First-principles data

1. 2H-NbSe2 (#194), (0001) plane strained biaxially by +4.5%, remaining dimensions unchanged: PBEsol+DMFT maximum dynamically screened moment of a d shell in the paramagnetic state 0.371 μ_B, largest instantaneous d-electron local moment 1.723 μ_B, quasiparticle mass renormalisation 1.278
2. GaInTi2 (#123): PBEsol+DMFT maximum dynamically screened moment of a d shell in the paramagnetic state 0.273 μ_B, largest instantaneous d-electron local moment 1.653 μ_B, quasiparticle mass renormalisation 1.310
3. Nb2PtAl3 (Cmmm): PBEsol+DMFT maximum dynamically screened moment of a d shell in the paramagnetic state 0.105 μ_B, largest instantaneous d-electron local moment 1.726 μ_B, quasiparticle mass renormalisation 1.096
4. NbSi4C5 (#82): PBEsol+DMFT maximum dynamically screened moment of a d shell in the paramagnetic state 0.296 μ_B, largest instantaneous d-electron local moment 1.648 μ_B, quasiparticle mass renormalisation 1.177
5. MnNbTa (#46): PBEsol+DMFT maximum dynamically screened moment of a d shell in the paramagnetic state 0.461 μ_B, largest instantaneous d-electron local moment 2.032 μ_B, quasiparticle mass renormalisation 1.285
6. NbZrTa2N4 (Pmm2): PBEsol+DMFT maximum dynamically screened moment of a d shell in the paramagnetic state 0.054 μ_B, largest instantaneous d-electron local moment 1.576 μ_B, quasiparticle mass renormalisation 1.018
7. NbSi (#62): PBEsol+DMFT maximum dynamically screened moment of a d shell in the paramagnetic state 0.092 μ_B, largest instantaneous d-electron local moment 1.724 μ_B, quasiparticle mass renormalisation 1.092
8. RhSrKH6 (#216), (110) in-plane biaxial strain of +2%: PBEsol+DMFT maximum dynamically screened moment of a d shell in the paramagnetic state 0.000 μ_B, largest instantaneous d-electron local moment 1.054 μ_B
9. AlCo2Ta (#225), (001) in-plane biaxial strain of -0.75%: PBEsol+DMFT maximum dynamically screened moment of a d shell in the paramagnetic state 0.488 μ_B, largest instantaneous d-electron local moment 1.455 μ_B, quasiparticle mass renormalisation 1.873
10. WCr3Sb8 (#89), (110) plane strained biaxially by -3.6%, remaining dimensions unchanged: PBEsol+DMFT maximum dynamically screened moment of a d shell in the paramagnetic state 3.269 μ_B, largest instantaneous d-electron local moment 3.559 μ_B
11. PtPdFe2Mn2 (#10): PBEsol+DMFT (remark: not the ground state) maximum dynamically screened moment of a d shell in the paramagnetic state 3.670 μ_B, largest instantaneous d-electron local moment 3.808 μ_B
12. GaPtV (#216): PBEsol+DMFT maximum dynamically screened moment of a d shell in the paramagnetic state 0.000 μ_B, largest instantaneous d-electron local moment 1.937 μ_B
13. Ti2Hf2O (#123), uniaxially strained by +2% along [110]: PBEsol+DMFT maximum dynamically screened moment of a d shell in the paramagnetic state 0.155 μ_B, largest instantaneous d-electron local moment 1.604 μ_B, quasiparticle mass renormalisation 1.134
14. Ti2TaHfN2 (#6): PBEsol+DMFT maximum dynamically screened moment of a d shell in the paramagnetic state 0.079 μ_B, largest instantaneous d-electron local moment 1.523 μ_B, quasiparticle mass renormalisation 1.097
15. SrNbNO2 (I4cm), -1% uniaxial strain along [110]: PBEsol+DMFT maximum dynamically screened moment of a d shell in the paramagnetic state 0.000 μ_B, largest instantaneous d-electron local moment 1.455 μ_B
16. VZn7 (Fm-3m): PBEsol+DMFT maximum dynamically screened moment of a d shell in the paramagnetic state 1.398 μ_B, largest instantaneous d-electron local moment 2.442 μ_B, quasiparticle mass renormalisation 2.205